Calculated properties

LAK on r2SCAN geometries predicts that a Ga atom (bonded to 4 O at 1.81 to 1.95 Å) in amorphous Ga-Zn oxide (Ga:Zn = 5:1) (defect-free, quenched sample 7) (remark: such values missed their lab check; a learned potential made the glass) has a ⁷¹Ga quadrupole coupling constant (C_Q) of 28.5 MHz.
r²SCAN predicts that a Ga atom (with a share of the trapped electrons; neighbours O at 1.86, 1.93 and 2.01 Å; nearest metal Ga at 2.59 Å; 2.78 Å from the defect) at interstitial H (charge -1; as a hydroxyl; nearest metals Ga at 2.5 Å, In at 2.7 Å, Ga at 2.8 Å, Ga at 3.0 Å and In at 3.1 Å) in a-In-Ga-O (cation ratio In:Ga = 1:2) (remark: such values missed their lab check; a learned potential made the glass; metals trap two of the electrons, and in HSE06 such forms are almost never as stable as charge +1; the sign means little, as η is near 1) has a ⁷¹Ga quadrupole coupling constant (C_Q) of 24.6 MHz and an EFG tensor asymmetry of 0.90.
LAK on r2SCAN geometries predicts that a Ga atom (bonded to 4 O at 1.83 to 2.01 Å) in a-InGaZnO (In:Ga:Zn = 1:4:1) (defect-free, quenched sample 7) (remark: such values missed their lab check; a learned potential made the glass; the sign means little, as η is near 1) has a ⁷¹Ga quadrupole coupling constant (C_Q) of 25.5 MHz.
LAK on r2SCAN geometries gives a Ga atom (bonded to 4 O; 3.46 Å from the defect) at an O vacancy (charge +2; the missing O was bonded to 1 In and 2 Ga; nearest metals Ga at 2.6 Å, In at 2.7 Å, In at 2.9 Å, Ga at 2.9 Å and Ga at 3.5 Å) in amorphous In-Ga oxide (In:Ga = 2:1) (remark: such values missed their lab check; a learned potential made the glass; includes a lasting rearrangement of the glass; the sign means little, as η is near 1) a ⁷¹Ga quadrupole coupling constant (C_Q) of -16.5 MHz.
r²SCAN gives a Ga atom (bonded to 4 O; 3.96 Å from the defect) at interstitial H (charge -1; as H on metal; nearest metals Zn at 1.6 Å, Ga at 1.7 Å, Zn at 3.0 Å, Ga at 3.2 Å and In at 3.3 Å) in amorphous InGaZnO4 (cooled at 3 K/ps) (remark: such values missed their lab check; a learned potential made the glass; usually not the lowest form at this charge) a ⁷¹Ga quadrupole coupling constant (C_Q) of 13.0 MHz and an EFG tensor asymmetry of 0.53.
LAK on r2SCAN geometries gives a Ga atom (with a share of the trapped electrons; neighbours O at 1.87, 1.88 and 1.94 Å; nearest metal Zn at 2.44 Å; 1.55 Å from the defect) at an O vacancy (charge 0; the missing O was bonded to 1 Ga and 3 Zn; nearest metals Ga at 1.5 Å, Zn at 1.6 Å, Zn at 2.7 Å, Zn at 2.8 Å and Zn at 3.1 Å) in a-Ga-Zn-O (cation ratio Ga:Zn = 1:5) (remark: such values missed their lab check; a learned potential made the glass) a ⁷¹Ga quadrupole coupling constant (C_Q) of -18.4 MHz and an EFG tensor asymmetry of 0.75.
LAK on r2SCAN geometries gives a Ga atom (bonded to 4 O; 2.71 Å from the defect) at an O vacancy holding one H (charge +1; as H on metal; the missing O was bonded to 3 In and 1 Ga; nearest metals In at 2.5 Å, In at 2.5 Å, In at 2.7 Å, Ga at 2.7 Å and In at 3.0 Å) in amorphous In-Ga oxide (In:Ga = 1:1) (remark: such values missed their lab check; a learned potential made the glass; includes a lasting rearrangement of the glass) a ⁷¹Ga quadrupole coupling constant (C_Q) of 12.4 MHz.
LAK on r2SCAN geometries predicts that a Ga atom (neighbours O at 1.81, 1.87 and 1.88 Å; H at 1.62 Å; nearest metal Ga at 3.09 Å; 1.62 Å from the defect) at an O vacancy holding two H (charge +2; as one H on metal and a hydroxyl; the missing O was bonded to 1 In and 2 Ga; nearest metals Ga at 1.8 Å, Ga at 1.9 Å, In at 2.5 Å, Ga at 3.2 Å and Ga at 3.6 Å) in a-In-Ga-O (cation ratio In:Ga = 1:5) (remark: such values missed their lab check; a learned potential made the glass) has a ⁷¹Ga quadrupole coupling constant (C_Q) of 14.5 MHz and an EFG tensor asymmetry of 0.88.
HSE06 on r2SCAN geometries predicts that a Ga atom (bonded to 4 O; 3.84 Å from the defect) at an O vacancy holding one H (charge +1; as H on metal; the missing O was bonded to 2 Ga and 1 Zn; nearest metals Ga at 1.8 Å, Zn at 2.0 Å, Ga at 3.1 Å, Ga at 3.5 Å and Zn at 3.6 Å) in a-Ga-Zn-O (cation ratio Ga:Zn = 1:1) (remark: such values missed their lab check; a learned potential made the glass) has a ⁷¹Ga quadrupole coupling constant (C_Q) of 18.1 MHz.
LAK on r2SCAN geometries predicts that a Ga atom (bonded to 4 O and 1 H; to 5 O without the defect; 1.79 Å from the defect) at an O vacancy holding one H (charge +1; as H on metal; the missing O was bonded to 2 Ga and 2 Zn; nearest metals Zn at 1.9 Å, Ga at 1.9 Å, Zn at 2.4 Å, Ga at 2.4 Å and Zn at 3.4 Å) in a-Ga-Zn-O (cation ratio Ga:Zn = 2:1) (remark: such values missed their lab check; a learned potential made the glass) has a ⁷¹Ga quadrupole coupling constant (C_Q) of -20.5 MHz.
r²SCAN gives a Ga atom (neighbours O at 1.82, 1.82, 1.84 and 1.93 Å; nearest metal Ga at 3.27 Å; 2.44 Å from the defect) at interstitial H (charge +1; as a hydroxyl; nearest metals Ga at 2.4 Å, Ga at 2.7 Å, Ga at 2.7 Å, Ga at 3.4 Å and In at 3.5 Å) in a-InGaZnO (In:Ga:Zn = 2:3:1) (remark: such values missed their lab check; a learned potential made the glass) a ⁷¹Ga quadrupole coupling constant (C_Q) of 16.3 MHz and an EFG tensor asymmetry of 0.43.
r²SCAN gives a Ga atom (bonded to 4 O and 1 H; to 4 O without the defect; 1.97 Å from the defect) at interstitial H (charge -1; as H on metal; nearest metals In at 1.8 Å, Ga at 2.0 Å, Zn at 2.0 Å, Ga at 2.8 Å and Ga at 3.1 Å) in a-InGaZnO (In:Ga:Zn = 3:2:1) (remark: such values missed their lab check; a learned potential made the glass; usually not the lowest form at this charge) a ⁷¹Ga quadrupole coupling constant (C_Q) of 14.6 MHz and an EFG tensor asymmetry of 0.32.